Calculated properties

| formula | case | theory | remark | result |
|---|---|---|---|---|
| H interstitial in amorphous In-Mg-O (In:Mg = 5:1) | sample-averaged, Fermi level at the conduction band minimum (n-type limit), ½H2 reference | HISS | a learned potential made the glass; not checked against measurements | E_f at the most stable site (q = +1) -1.19 eV; formation energy at the most stable site in charge state -1 (hydride only at charge -1) 0.70 eV |
| hydrogen interstitial defect in amorphous In-Si-Zn oxide of metal composition In:Si:Zn = 3:1:2 | sample-averaged, Fermi level at the conduction band minimum (n-type limit), ½H2 reference | DD-PBE0 | a learned potential made the glass; not checked against measurements | E_f at the most stable site (q = +1) -0.58 eV; formation energy at the most stable site in charge state -1 (hydride only at charge -1) 0.02 eV |
| hydrogen interstitial defect in amorphous In-W-Zn oxide of metal composition In:W:Zn = 3:1:2 | sample #4 (155 atoms), Fermi level at the CBM, relative to ½H2 | DD-PBE0 | a learned potential made the glass; not checked against measurements | E_f at the most stable site (q = +1) -0.65 eV; formation energy at the most stable site in charge state -1 (hydride only at charge -1) -0.22 eV |
| hydrogen interstitial defect in amorphous In-Ga-Zn oxide of metal composition In:Ga:Zn = 3:1:2 | sample #3 (168 atoms), Fermi level at the CBM, relative to ½H2 | HISS | a learned potential made the glass; not checked against measurements; includes a lasting rearrangement of the glass | minimum E_form over sites (q = -1, hydroxyl next to 2 trapped electrons) 0.20 eV |
| H_i in a-Ga2O3 | sample #8 (180 atoms), Fermi level at the CBM, relative to ½H2 | HSE06 | a learned potential made the glass; not checked against measurements | minimum E_form over sites (q = -1, hydroxyl next to 2 trapped electrons) 0.30 eV |
| interstitial H in amorphous In2O3 (in cells of 150 atoms) | 150-atom sample no. 3, Fermi level at the conduction band minimum, against ½H2 | HISS | a learned potential made the glass; not checked against measurements | E_f at the most stable site (q = +1) -1.33 eV; formation energy at the most stable site in charge state -1 (hydride only at charge -1) 1.07 eV; minimum E_form over sites (q = -1, hydroxyl next to 2 trapped electrons) 1.22 eV |
| H_i in a-SnO2 | sample #4 (156 atoms), Fermi level at the CBM, relative to ½H2 | HSE06 (relaxed in HSE06) | a learned potential made the glass; not checked against measurements; includes a lasting rearrangement of the glass | minimum E_form over sites (q = -1, hydroxyl next to 2 trapped electrons) -0.88 eV |
| H interstitial in amorphous In-Ge-O (In:Ge = 5:1) | sample #2 (155 atoms), Fermi level at the CBM, relative to ½H2 | r2SCAN | a learned potential made the glass; not checked against measurements; includes a lasting rearrangement of the glass | minimum E_form over sites (q = -1, hydroxyl next to 2 trapped electrons) 0.13 eV |
| H interstitial in amorphous In-Sn-O (In:Sn = 9:1) | sample #4 (153 atoms), Fermi level at the CBM, relative to ½H2 | HSE06 | a learned potential made the glass; not checked against measurements; includes a lasting rearrangement of the glass | minimum E_form over sites (q = -1, hydroxyl next to 2 trapped electrons) 0.89 eV |
| hydrogen interstitial defect in amorphous In-Ga-Zn oxide of metal composition In:Ga:Zn = 1:4:1 | sample #3 (174 atoms), Fermi level at the CBM, relative to ½H2 | DD-PBE0 | a learned potential made the glass; not checked against measurements | E_f at the most stable site (q = +1) 0.05 eV |
| interstitial H in amorphous In-Ga-Mg oxide (In:Ga:Mg = 1:1:1) | 154-atom sample no. 3, Fermi level at the conduction band minimum, against ½H2 | HSE06 (relaxed in HSE06) | a learned potential made the glass; not checked against measurements | E_f at the most stable site (q = +1) -0.60 eV; formation energy at the most stable site in charge state -1 (hydride only at charge -1) 0.44 eV |
| H interstitial in amorphous Sn-Zn-O (Sn:Zn = 1:1) | sample #5 (155 atoms), Fermi level at the CBM, relative to ½H2 | r2SCAN | a learned potential made the glass; not checked against measurements | E_f at the most stable site (q = +1) -1.30 eV; formation energy at the most stable site in charge state -1 (hydride only at charge -1) 0.91 eV; minimum E_form over sites (q = -1, hydroxyl next to 2 trapped electrons) 0.31 eV |
| an O vacancy in amorphous Ga-Zn oxide (Ga:Zn = 1:5) | 150-atom sample no. 6, Fermi level at the conduction band minimum, against ½O2 | HSE06 | a learned potential made the glass; not checked against measurements | E_f at the most stable site (q = +2) 2.26 eV |
| low-density amorphous InGaZnO4 (mass density 5.53 g/cm³) containing an H_i defect | sample #4 (168 atoms), Fermi level at the CBM, relative to ½H2 | HISS | a learned potential made the glass; not checked against measurements | E_f at the most stable site (q = +1) -0.78 eV |
| H interstitial in amorphous In-Hf-O (In:Hf = 5:1) | sample #4 (155 atoms), Fermi level at the CBM, relative to ½H2 | r2SCAN | a learned potential made the glass; not checked against measurements; includes a lasting rearrangement of the glass | minimum E_form over sites (q = -1, hydroxyl next to 2 trapped electrons) -0.67 eV |
| H interstitial in amorphous In-Si-O (In:Si = 5:1) | sample #2 (155 atoms), Fermi level at the CBM, relative to ½H2 | HSE06 (relaxed in HSE06) | a learned potential made the glass; not checked against measurements | E_f at the most stable site (q = +1) -1.44 eV; formation energy at the most stable site in charge state -1 (hydride only at charge -1) 0.42 eV |
| hydrogen interstitial defect in amorphous In-Ga-Zn oxide of metal composition In:Ga:Zn = 2:3:1 | sample #3 (174 atoms), Fermi level at the CBM, relative to ½H2 | HISS | a learned potential made the glass; not checked against measurements; includes a lasting rearrangement of the glass | minimum E_form over sites (q = -1, hydroxyl next to 2 trapped electrons) -0.39 eV |